Calculations on Al(C2H5)3 adsorbed on Al-terminated γ-TiAl(110) precovered with 17.5 Al per nm² (in-plane cell area 1.37 nm²) with optB88-vdW//rev-vdW-DF2 (remark: the same calculation in rev-vdW-DF2 missed its lab check on clean surfaces) yield an adsorption energy E_ads (negative = bound) of -1.17 eV. Calculations on HCl-dosed hydroxylated m-ZrO2(-111), 4.5 bridging OH/nm² before dosing and 3.0 HCl/nm² adsorbed (surface area of 1.33 nm² per cell) with r²SCAN+rVV10 (remark: a rebuilt layer, which a real surface needn't reach) yield a no. of broken back bonds (whole cell) of 4. With optB88-vdW//rev-vdW-DF2, we obtain for HCHO(ads) → HCO(ads) + H(ads) on Ru(0001) with 1.3 nm⁻² of preadsorbed 1,5-cyclooctadiene (1.59 nm² cell, cod: 1,5-cyclooctadiene) (remark: the same calculation in rev-vdW-DF2 missed its lab check on clean surfaces' barriers) a forward barrier Ea,fwd, referenced to the adsorbed reactant of 0.40 eV and a reverse activation barrier from the separately adsorbed products of 0.69 eV. Calculations on an In atom (bonded to 6 O; 3.48 Å from the defect) at an O vacancy holding one H (charge -1; as H on metal; the missing O was bonded to 2 In and 2 Ga; nearest metals Ga at 1.8 Å, In at 2.3 Å, In at 2.6 Å, Ga at 3.4 Å and Ga at 3.5 Å) in amorphous In-Ga-O with In:Ga = 3:1 with r²SCAN (remark: not checked against measurements; a learned potential made the glass; the structure isn't a minimum in HSE06; it may ionize in a larger cell; metals trap two of the electrons, and in HSE06 such forms are almost never as stable as charge +1; includes a lasting rearrangement of the glass; without the cell's charged background, about 0.2 eV higher per unit of positive charge; with the core hole its sign may differ) yield an initial-state In 1s core-level shift (CLS) from the mean In binding energy in the defect-free film of -0.39 eV and an In 1s binding energy shift in the initial-state approximation, relative to the same atom without the defect of 0.00 eV. Calculations on iridium incorporated at one Si lattice site 0.4 Å beneath the NbSi2(10-12) surface (Si-terminated) with BEEF-vdW on rescaled rev-vdW-DF2 geometries (remark: the same calculation in rev-vdW-DF2 missed its lab check on pure metals) yield a formation energy of substitutional Ir on the Si site (referenced to the elemental solids) of 0.91 eV and a solute segregation energy (zero at the corresponding site 4.1 Å deep, negative where this site is more stable) of -0.56 eV. With rev-vdW-DF2//r²SCAN+rVV10, we obtain for the etch step (*O)SiF3 + HF(g) + NH3(g) → *OH + NH3(g) + SiF4(g) (HF breaking the last Si-O back bond, with NH3 as the proton's relay; once the site has reacted with 2 HF) on a-SiO2 surface, OH coverage 4.1 nm⁻² (starting geometry around one Si atom: Si-F bonds of 1.57, 1.57 and 1.57 Å, Si-O bond of 1.59 Å, in a cell of 1.45 nm²) (remark: not checked against measurements; a proton is already shared or passed in the adsorbed state; a structure isn't fully relaxed; one patch of a glass that a learned potential made; one site of one small amorphous model; the surface is metastable, as it has a lower form) a total binding energy of the two co-adsorbed molecules before reaction (negative if bound) of -1.76 eV. Calculations on the (F_O–Y_Hf) defect complex in HfO2 (#29) (charge -1, spin 1/2, on the O site with 3 Hf at a mean 2.10 Å, about C1 symmetry, nucleus: Hf with 7 O at 2.04 to 2.27 Å, 5.75 Å from the atom with the most spin) with HSE06 (remark: this charge is never the stable one; the electron may be partly the host's own) yield an atomic spin population (Voronoi partitioning) of 0.004 electrons and a d contribution to the site's PAW-sphere spin magnetisation of 0.003 electrons. With rev-vdW-DF2, we obtain for the reaction Cu(hfac)(cod)(g) + 1/2 H2(g) → Cu(s) + Hhfac(g) + cod(g) (Hhfac: hexafluoroacetylacetone (enol), cod: 1,5-cyclooctadiene, hfac: hexafluoroacetylacetonate) (remark: this method missed its lab check, putting depositions too far uphill) a reaction energy from total electronic energies of -0.02 eV, a thermodynamic driving force as ΔG of reaction at 200 °C, each gas at 1 bar of -0.49 eV, a thermodynamic driving force as ΔG of reaction at 300 °C, each gas at 1 bar of -0.60 eV and a thermodynamic driving force as ΔG of reaction at 400 °C, each gas at 1 bar of -0.70 eV. With RPBE on r²SCAN geometries, we obtain for Cd in solid solution in ZrC (#225) (element-rich limits at μi = μi(pure element) or where a vacancy formation energy reaches zero, other compounds neglected) (remark: the same calculation in r2SCAN missed its lab check) an equilibrium activation energy for diffusion by the C vacancy mechanism, relative to its most stable site (Zr-rich limit) of 3.01 eV and an equilibrium activation energy for diffusion by the C vacancy mechanism, relative to its most stable site (C-rich limit) of 3.99 eV. With RPBE, we obtain for O_1 on Ta(100) (remark: not checked against measurements) an adatom adsorption energy E_ads (gas-phase atom as zero, negative if bound) of -7.272 eV. With HSE06 on r²SCAN geometries, we obtain for an O atom (bonded to 3 Ga; to 4 Ga without the defect; 3.66 Å from the defect) at an O vacancy holding two H (charge +2; as one H on metal and a hydroxyl; the missing O was bonded to 1 In, 1 Ga and 1 Zn; nearest metals Ga at 2.0 Å, In at 2.2 Å, Zn at 2.2 Å, Ga at 3.2 Å and Ga at 3.8 Å) in In-Ga-Zn oxide (amorphous, 1:4:1 metal atomic ratio) (remark: such values missed their lab check; a learned potential made the glass) a ¹⁷O quadrupole coupling constant (C_Q) of 5.53 MHz. With r²SCAN, we obtain for an O atom (bonded to 3 In and 1 Ga; 2.83 Å from the defect) at an O vacancy holding one H (charge +1; as H on metal; the missing O was bonded to 1 In and 2 Ga; nearest metals Ga at 2.0 Å, In at 2.1 Å, Ga at 3.0 Å, Ga at 3.1 Å and Ga at 3.6 Å) in amorphous In-Ga-O with In:Ga = 1:5 (remark: such values missed their lab check; a learned potential made the glass) a ¹⁷O quadrupole coupling constant (C_Q) of -2.75 MHz and an EFG tensor asymmetry of 0.35. Calculations on the reaction H2(g) + CH3* → H* + CH4(g) (exchange with a surface group; the molecule's H atom bonds to the surface group's C atom, and the rest of the molecule stays on the surface) at a surface In atom on otherwise clean A-face InP(111) in the 2×2 reconstruction (H* on an P next to the site, 1.80 nm² cell) with r²SCAN+rVV10 (remark: not checked against measurements) yield an Ea (relative to the adsorbed state) of 1.22 eV, an ETS − E(separated reactants) of 1.16 eV, a reverse activation energy from the adsorbed products of 1.76 eV and an overall activation energy, largest rise from any state to a later one, with desorption included of 1.22 eV. With HSE06 on r²SCAN geometries, we obtain for a Zn atom (with a share of the trapped electrons; neighbours O at 1.92, 1.95 and 2.29 Å; nearest metal Zn at 2.43 Å; 2.55 Å from the defect) at interstitial H (charge -1; as a hydroxyl; nearest metals Zn at 2.4 Å, Zn at 2.4 Å, Zn at 2.5 Å, Zn at 2.6 Å and Zn at 2.6 Å) in amorphous In-Zn-O with In:Zn = 1:5 (remark: such values missed their lab check; a learned potential made the glass; it may ionize in a larger cell; metals trap two of the electrons, and in HSE06 such forms are almost never as stable as charge +1; includes a lasting rearrangement of the glass) a ⁶⁷Zn C_Q of 35.0 MHz and an EFG tensor asymmetry of 0.55. With r²SCAN-D4/SMD//B3LYP-D4 with 12 explicit outer waters, we obtain for the aqueous half-reaction [Cu(C7H6N2)(H2O)5]²⁺ + e⁻ ⇌ [Cu(C7H6N2)(H2O)2]⁺ + 3 H2O (ligand, in any protonation state: benzimidazole) (remark: the method's mean absolute error on like measurements is 0.30 V) a standard reduction potential vs. SHE of 0.11 V. Calculations on cyclo[CCH(O)CH2CH2CCHCH2CH2]_ad + O_ad → cyclo[CCH(O)CH2CH2CCHCHCH2]_ad + OH_ad on the (100) surface of Rh with r²SCAN+rVV10//rev-vdW-DF2 (remark: not checked against measurements) yield an energy change of the surface reaction, each species adsorbed on its own of -0.61 eV. Calculations on osmium diffusing interstitially in TiB2 (#191) with PBEsol on r²SCAN geometries (remark: not checked against measurements) yield an Em in the (001) plane of 1.05 eV, a migration barrier in all three dimensions of 2.12 eV, an energy of the true interstitial relative to the lowest-energy configuration, in which it occupies a host site of 0.69 eV and an activation energy for migration as a true interstitial, with no stop on a host atom's site of 0.37 eV. Calculations on an N atom (bonded to 2 C) of gaseous pyridine (one molecule in free space) with all-electron r²SCAN ΔSCF on r²SCAN+rVV10 geometries yield a ΔEB(N 1s) relative to N bound to 3 H in NH3(g) of -0.93 eV. Calculations on the aqueous-phase conversion of [WO2(C3H2O4)(OH)(H2O)]⁻ to [WO2(C3H3O4)2(OH)]⁻ by C3H4O4 with release of H2O (ligand, in any protonation state: malonate) with ωB97M-V/SMD//B3LYP-D4 with 12 explicit outer waters (remark: not checked against measurements, and ωB97M-V/SMD's mean absolute error on binding constants is 2.5 log units) yield a log K at 25 °C of -3.1 and a standard molar Gibbs energy of reaction at 25 °C of 17.5 kJ/mol. Calculations on Ge on Si's site near the interface of SiO2 on Si(001) (model 3) (1.6 Å into the amorphous SiO2 from interface 2, at a site bonded to 4 O) with HSE06 (remark: one site in one model) yield a net spin magnetic moment in charge state 0 of 0.00 Bohr magnetons, a nearest-neighbor distance of the Ge atom, to O, charge state 0 of 1.717 angstrom and a net atomic charge on the Ge atom from IAO population analysis, charge state 0 of 1.71 e. With BEEF-vdW + harmonic transition-state theory on rescaled rev-vdW-DF2 geometries and vibrations, we obtain for H diffusion into the Si-terminated hexagonal MoSi2(10-11) surface (inward hop of the weakest-bound H (9.8 nm⁻², 7/cell) from the most stable site at depth ≤2.15 Å to the most stable site at depth 2.15–4.3 Å, other adatoms remaining on the surface, no tunneling) (remark: not checked against measurements) a decadic logarithm of the 200 °C rate coefficient in s⁻¹ of 7.1, a decadic logarithm of the 300 °C rate coefficient in s⁻¹ of 8.1 and a decadic logarithm of the 400 °C rate coefficient in s⁻¹ of 8.9. Calculations on interstitial O atom at an edge-type threading dislocation (a-type) in SiC (#186) (4H polytype, b = 1/3⟨11-20⟩, line direction [0001], slip plane (1-100), lowest-energy core found, defect spacing 10.1 Å along the line) with dielectric-dependent r²SCAN hybrid on r²SCAN geometries (remark: the same calculation in r2SCAN missed its lab check in Si; the clean core has a lower form, which was corrected for; may not be converged with the cell's size; a better reconstructed core would probably bind less) yield a binding energy to the dislocation (positive = attractive) for a mid-gap Fermi level, charge state +1 at the core and 0 in the bulk of 6.75 eV. Calculations on SiCl adsorbed on Si-terminated Mo3Si(110) precovered with 11.8 O per nm² (1.35 nm² cell) with RPBE//rev-vdW-DF2 (remark: the same calculation in rev-vdW-DF2 missed its lab check on clean surfaces; the surface itself rearranges; the layer rearranges into a higher form than its reference, and a lower one may exist; an adsorbed state may be short-lived; the layer has a lower arrangement that the search missed) yield an E_f [SiH4(g)/HCl(g)/H2(g) reference] of -0.09 eV. Calculations on Na on Zn's site next to S on O's site in wurtzite ZnO (P63mc) (charge +1, C1 symmetry, local vibrational mode: the 2nd highest of 3 found about its light atoms, in a phonon gap) with r²SCAN (remark: its lab check passed, but had no case like this) yield a Δω_harm (³²S → ³⁴S, defect S atom) of -5.9 1/cm.